First-principles data

MgNi2Al (P4/mmm) | HISS | density of states within about 0.2 eV of the Fermi energy 0.330 states/eV per atom | average band velocity magnitude at E_F 6.593 10⁵ m/s | Voigt–Reuss–Hill shear modulus 56.46 GPa | Hill Young's modulus E_H 147.1 GPa | stiffness matrix element C11 177.2 GPa | stiffness matrix element C12 95.06 GPa
ZrRu2In (Fm-3m) | rSCAN | density of states within about 0.2 eV of the Fermi energy 0.996 states/eV per atom | average band velocity magnitude at E_F 3.096 10⁵ m/s
AgIn2NiBiSb (C2), at 2 GPa | GAM | density of states within about 0.2 eV of the Fermi energy 0.503 states/eV per atom
Sc2Zn3Al (Cm) | r2SCAN+SOC | density of states within about 0.2 eV of the Fermi energy 0.645 states/eV per atom
GdSnN (P4/nmm), at 0.5 GPa | WC | density of states within about 0.2 eV of the Fermi energy 0.482 states/eV per atom | spin polarization around the Fermi energy 18.92 % | largest atomic spin magnetic moment 6.796 μB
RuGe (P6/mmm) | r2SCAN+rVV10 | density of states within about 0.2 eV of the Fermi energy 1.084 states/eV per atom
tungsten monophosphide (P63/mmc), started as wurtzite | optB88-vdW | density of states within about 0.2 eV of the Fermi energy 0.985 states/eV per atom | average band velocity magnitude at E_F 3.915 10⁵ m/s | relative energy vs. the Pnma polymorph 638.5 meV per atom
La3CAs (Pm-3m), on the lattice of La3CSb | HSE06 | density of states within about 0.2 eV of the Fermi energy 0.605 states/eV per atom
B2 nickel monoaluminide, +4.5% shear strain between [110] and [001] | WC | density of states within about 0.2 eV of the Fermi energy 0.413 states/eV per atom | average band velocity magnitude at E_F 7.058 10⁵ m/s
CaIr2SiGe (I4mm), -1% biaxial strain in the (100) plane | PBEsol | density of states within about 0.2 eV of the Fermi energy 0.278 states/eV per atom | strain-induced change in total energy 2.876 meV per atom | mean in-plane stress σ_∥ (positive = tensile) -2.786 GPa
MnP-type NiSi (Pnma), -2% uniaxial strain along [001] | HSE06 | density of states within about 0.2 eV of the Fermi energy 0.185 states/eV per atom
tungsten(V) oxytribromide (C2/m), -1% uniaxial strain along [100] | r²SCAN | density of states within about 0.2 eV of the Fermi energy 0.874 states/eV per atom
Cd9Li (P4/mmm), on the lattice of Ag9Li | HSE06 (remark: doubtful: it relaxed to a cell whose proportions differ from the given one's by over 8%) | density of states within about 0.2 eV of the Fermi energy 0.236 states/eV per atom
ZrTaW2Si2 (Fmm2) | revTPSS | density of states within about 0.2 eV of the Fermi energy 0.758 states/eV per atom
ZnAu2Sn (Fm-3m) | HSE06 | density of states within about 0.2 eV of the Fermi energy 0.386 states/eV per atom | average band velocity magnitude at E_F 12.49 10⁵ m/s
TaAuCu (P-6m2) | SG4 | density of states within about 0.2 eV of the Fermi energy 0.319 states/eV per atom | average band velocity magnitude at E_F 6.095 10⁵ m/s | Drude plasma energy ħω_p averaged over directions 4.889 eV | free-carrier plasma energy in the ab plane 3.052 eV | intraband plasma energy for polarisation parallel to the c axis 7.285 eV | product of resistivity and electron mean free path, averaged over directions 14.54 10⁻¹⁶ Ω m²
HfNi2Si2 (I4/mmm), +1% uniaxial strain along [001] | r²SCAN | density of states within about 0.2 eV of the Fermi energy 0.518 states/eV per atom | Drude plasma energy ħω_p averaged over directions 5.426 eV | free-carrier plasma energy in the ab plane 4.679 eV | intraband plasma energy for polarisation parallel to the c axis 6.674 eV | product of resistivity and electron mean free path, averaged over directions 9.809 10⁻¹⁶ Ω m² | in-plane ρλ product 12.06 10⁻¹⁶ Ω m²
Sc2HfAlN (P4/mmm), on the lattice of Sc2TiAlN | HSE06 | density of states within about 0.2 eV of the Fermi energy 0.432 states/eV per atom
PbZnSn2Sb4 (I-4), at 4.5 GPa | LDA | density of states within about 0.2 eV of the Fermi energy 0.512 states/eV per atom
LiS8 (P-1), at 6 GPa | r2SCAN+D3(BJ) | density of states within about 0.2 eV of the Fermi energy 0.219 states/eV per atom
Si5C3 (Amm2), at 16 GPa | HSE06 | density of states within about 0.2 eV of the Fermi energy 0.233 states/eV per atom
ZrTaMoSi6 (P2) | HISS+SOC | density of states within about 0.2 eV of the Fermi energy 0.230 states/eV per atom
MoPdGe (P-62m) | MS1 | density of states within about 0.2 eV of the Fermi energy 0.735 states/eV per atom
Ti2ZnSn (I4/mmm) | mBEEF | density of states within about 0.2 eV of the Fermi energy 0.673 states/eV per atom | average band velocity magnitude at E_F 3.805 10⁵ m/s